| crystal | space group | theory | volume [Å³ per atom] |
|---|---|---|---|
| Nb2WCrN4 (niobium tungsten chromium nitride) | Amm2 | DFT-PBEsol | 10 |